* amorphous Ga2O3, O atom (bonded to 3 Ga; 3.81 Å from the defect) at interstitial H (charge -1; as a hydroxyl; nearest metals Ga at 2.5 Å, Ga at 2.5 Å, Ga at 2.7 Å, Ga at 2.9 Å and Ga at 3.1 Å): r²SCAN (remark: not checked against measurements; a learned potential made the glass; metals trap two of the electrons; without the cell's charged background, about 0.2 eV higher per unit of positive charge; with the core hole its sign may differ) initial-state O 1s binding-energy shift (relative to its element's mean in the defect-free film) -0.05 eV, initial-state O 1s binding-energy shift (relative to the same atom without the defect) -0.30 eV
* amorphous In-Zn oxide (In:Zn = 5:1), O atom (bonded to 4 In; 3.92 Å from the defect) at an O vacancy with one H 2.8 Å away (charge -1; as H on metal; the missing O was bonded to 2 In and 1 Zn; the metals nearest to the vacant site are In at 1.8 Å, Zn at 1.9 Å, In at 2.5 Å, Zn at 2.7 Å and In at 3.6 Å): r²SCAN (remark: not checked against measurements; a learned potential made the glass; it may ionize in a larger cell; metals trap two of the electrons, and in HSE06 such forms are almost never as stable as charge +1; without the cell's charged background, about 0.2 eV higher per unit of positive charge; with the core hole its sign may differ) initial-state O 1s binding-energy shift (relative to its element's mean in the defect-free film) -0.29 eV, initial-state O 1s binding-energy shift (relative to the same atom without the defect) -0.22 eV
* gallium zinc oxide (amorphous, 1 Ga per 2 Zn), O atom (bonded to 2 Ga and 1 Zn; to 1 Ga and 2 Zn without the defect; 2.79 Å from the defect) at interstitial H (charge -1; as H on metal; nearest metals Ga at 1.5 Å, Ga at 2.6 Å, Zn at 2.9 Å, Zn at 3.0 Å and Ga at 3.1 Å): r²SCAN (remark: not checked against measurements; a learned potential made the glass; usually not the lowest form at this charge; includes a lasting rearrangement of the glass; without the cell's charged background, about 0.2 eV higher per unit of positive charge; with the core hole its sign may differ) initial-state O 1s binding-energy shift (relative to its element's mean in the defect-free film) 0.23 eV, initial-state O 1s binding-energy shift (relative to the same atom without the defect) 0.43 eV
* amorphous In-Ga-Zn oxide (In:Ga:Zn = 5:1:3), O atom (bonded to 2 In and 2 Zn; 2.71 Å from the defect) at an O vacancy holding two H (charge +2; as one H on metal and a hydroxyl; the missing O was bonded to 2 In, 1 Ga and 1 Zn; nearest metals In at 2.2 Å, Zn at 2.2 Å, In at 2.3 Å, Ga at 2.3 Å and In at 3.4 Å): r²SCAN (remark: not checked against measurements; a learned potential made the glass; without the cell's charged background, about 0.2 eV higher per unit of positive charge; with the core hole its sign may differ) initial-state O 1s binding-energy shift (relative to its element's mean in the defect-free film) 0.07 eV, initial-state O 1s binding-energy shift (relative to the same atom without the defect) 0.50 eV
* amorphous In-Ga-Zn-O (In:Ga:Zn = 10:1:1), O atom (bonded to 4 In; 2.50 Å from the defect) at an O vacancy (charge +2; the missing O was bonded to 4 In; nearest metals In at 2.1 Å, In at 2.2 Å, In at 2.5 Å, In at 2.7 Å and In at 3.0 Å): r²SCAN (remark: not checked against measurements; a learned potential made the glass; includes a lasting rearrangement of the glass; without the cell's charged background, about 0.2 eV higher per unit of positive charge; with the core hole its sign may differ) initial-state O 1s binding-energy shift (relative to its element's mean in the defect-free film) 0.55 eV, initial-state O 1s binding-energy shift (relative to the same atom without the defect) 0.31 eV
* amorphous In-Ga-Zn oxide (In:Ga:Zn = 2:1:1), O atom (bonded to 1 In, 2 Ga and 1 Zn; 2.93 Å from the defect) at an O vacancy with one H 2.1 Å away (charge -1; as H on metal; the missing O was bonded to 2 Ga and 1 Zn; the metals nearest to the vacant site are Ga at 1.6 Å, Zn at 1.9 Å, Ga at 1.9 Å, Ga at 2.7 Å and Zn at 3.4 Å): r²SCAN (remark: not checked against measurements; a learned potential made the glass; it may ionize in a larger cell; metals trap two of the electrons, and in HSE06 such forms are almost never as stable as charge +1; without the cell's charged background, about 0.2 eV higher per unit of positive charge; with the core hole its sign may differ) initial-state O 1s binding-energy shift (relative to its element's mean in the defect-free film) 0.39 eV, initial-state O 1s binding-energy shift (relative to the same atom without the defect) -0.22 eV
* indium gallium oxide (amorphous, 1 In per 2 Ga), O atom (bonded to 1 In and 2 Ga; 1.83 Å from the defect) at an O vacancy holding two H (charge +2; as one H on metal and a hydroxyl; the missing O was bonded to 3 Ga; nearest metals Ga at 2.0 Å, Ga at 2.1 Å, Ga at 2.3 Å, Ga at 2.8 Å and Ga at 3.1 Å): r²SCAN (remark: not checked against measurements; a learned potential made the glass; without the cell's charged background, about 0.2 eV higher per unit of positive charge; with the core hole its sign may differ) initial-state O 1s binding-energy shift (relative to its element's mean in the defect-free film) 0.16 eV, initial-state O 1s binding-energy shift (relative to the same atom without the defect) 0.46 eV
* amorphous In-Ga-Zn oxide (In:Ga:Zn = 3:2:1), O atom (bonded to 3 In and 1 Ga; 3.97 Å from the defect) at an O vacancy (charge 0; the missing O was bonded to 1 In and 2 Ga; nearest metals In at 1.7 Å, Ga at 1.8 Å, Ga at 2.6 Å, Ga at 3.1 Å and In at 3.8 Å): r²SCAN (remark: not checked against measurements; a learned potential made the glass; with the core hole its sign may differ) initial-state O 1s binding-energy shift (relative to its element's mean in the defect-free film) 0.11 eV, initial-state O 1s binding-energy shift (relative to the same atom without the defect) -0.04 eV
* indium zinc oxide (amorphous, 2 In per 1 Zn), O atom (bonded to 2 In and 1 Zn; 2.83 Å from the defect) at an O vacancy (charge 0; the missing O was bonded to 3 In and 1 Zn; nearest metals In at 1.2 Å, In at 2.2 Å, In at 2.4 Å, Zn at 2.6 Å and In at 3.6 Å): r²SCAN (remark: not checked against measurements; a learned potential made the glass; it may ionize in a larger cell; with the core hole its sign may differ) initial-state O 1s binding-energy shift (relative to its element's mean in the defect-free film) -0.48 eV, initial-state O 1s binding-energy shift (relative to the same atom without the defect) 0.21 eV
* amorphous In-Ga-Zn-O (In:Ga:Zn = 4:1:1), O atom (bonded to 2 In and 1 Ga; 3.21 Å from the defect) at an O vacancy (charge 0; the missing O was bonded to 4 In; nearest metals In at 2.0 Å, In at 2.1 Å, In at 2.5 Å, In at 2.7 Å and Ga at 3.4 Å): r²SCAN (remark: not checked against measurements; a learned potential made the glass; with the core hole its sign may differ) initial-state O 1s binding-energy shift (relative to its element's mean in the defect-free film) 0.16 eV, initial-state O 1s binding-energy shift (relative to the same atom without the defect) -0.05 eV
* amorphous In-Ga-Zn-O (In:Ga:Zn = 3:1:2), O atom (bonded to 1 In, 1 Ga and 1 Zn; 2.11 Å from the defect) at interstitial H (charge +1; as a hydroxyl; nearest metals Zn at 2.4 Å, Zn at 2.5 Å, Zn at 2.7 Å, Zn at 2.8 Å and Ga at 3.1 Å): r²SCAN (remark: not checked against measurements; a learned potential made the glass; without the cell's charged background, about 0.2 eV higher per unit of positive charge; with the core hole its sign may differ) initial-state O 1s binding-energy shift (relative to its element's mean in the defect-free film) -0.18 eV, initial-state O 1s binding-energy shift (relative to the same atom without the defect) 0.32 eV
* gallium zinc oxide (amorphous, 1 Ga per 1 Zn), O atom (bonded to 2 Ga and 1 Zn; 3.02 Å from the defect) at an O vacancy holding two H (charge 0; as two H on metals; the missing O was bonded to 2 Ga and 1 Zn; nearest metals Ga at 1.7 Å, Ga at 2.0 Å, Zn at 2.4 Å, Zn at 3.0 Å and Zn at 3.3 Å): r²SCAN (remark: not checked against measurements; a learned potential made the glass; with the core hole its sign may differ) initial-state O 1s binding-energy shift (relative to its element's mean in the defect-free film) -0.79 eV, initial-state O 1s binding-energy shift (relative to the same atom without the defect) -0.10 eV
* amorphous In-Ga-Zn-O (In:Ga:Zn = 2:2:1), O atom (of a hydroxyl; neighbours In at 2.32 Å (which has 6 O), In at 2.34 Å (5 O), In at 2.35 Å (6 O); H at 0.989 Å; 0.99 Å from the defect) at interstitial H (charge +1; as a hydroxyl; nearest metals In at 2.7 Å, Zn at 2.9 Å, In at 3.0 Å, Zn at 3.0 Å and In at 3.0 Å): r²SCAN (remark: not checked against measurements; a learned potential made the glass; includes a lasting rearrangement of the glass; without the cell's charged background, about 0.2 eV higher per unit of positive charge; with the core hole its sign may differ) initial-state O 1s binding-energy shift (relative to its element's mean in the defect-free film) -0.07 eV, initial-state O 1s binding-energy shift (relative to the same atom without the defect) 0.40 eV
* indium zinc oxide (amorphous, 1 In per 2 Zn), O atom (bonded to 2 In and 2 Zn; 3.46 Å from the defect) at an O vacancy (charge +2; the missing O was bonded to 5 Zn; nearest metals Zn at 2.0 Å, Zn at 2.1 Å, Zn at 2.1 Å, Zn at 2.5 Å and Zn at 2.5 Å): r²SCAN (remark: not checked against measurements; a learned potential made the glass; includes a lasting rearrangement of the glass; without the cell's charged background, about 0.2 eV higher per unit of positive charge; with the core hole its sign may differ) initial-state O 1s binding-energy shift (relative to its element's mean in the defect-free film) -0.39 eV, initial-state O 1s binding-energy shift (relative to the same atom without the defect) -0.51 eV
* amorphous In-Ga-Zn-O (In:Ga:Zn = 3:1:1), O atom (neighbours In at 2.08 Å (which has 4 O), In at 2.26 Å (4 O), In at 2.26 Å (6 O); 2.29 Å from the defect) at an O vacancy (charge 0; the missing O was bonded to 4 In; nearest metals In at 1.8 Å, In at 1.9 Å, In at 2.3 Å, In at 2.8 Å and Zn at 3.8 Å): r²SCAN (remark: not checked against measurements; a learned potential made the glass; the structure isn't a minimum in HSE06; includes a lasting rearrangement of the glass; with the core hole its sign may differ) initial-state O 1s binding-energy shift (relative to its element's mean in the defect-free film) -0.13 eV, initial-state O 1s binding-energy shift (relative to the same atom without the defect) 0.62 eV
* indium zinc oxide (amorphous, 1 In per 5 Zn), O atom (bonded to 1 In and 3 Zn; 3.37 Å from the defect) at interstitial H (charge -1; as a hydroxyl; nearest metals Zn at 2.5 Å, Zn at 2.5 Å, Zn at 2.5 Å, Zn at 2.6 Å and Zn at 3.1 Å): r²SCAN (remark: not checked against measurements; a learned potential made the glass; it may ionize in a larger cell; metals trap two of the electrons, and in HSE06 such forms are almost never as stable as charge +1; without the cell's charged background, about 0.2 eV higher per unit of positive charge; with the core hole its sign may differ) initial-state O 1s binding-energy shift (relative to its element's mean in the defect-free film) 0.32 eV, initial-state O 1s binding-energy shift (relative to the same atom without the defect) 0.01 eV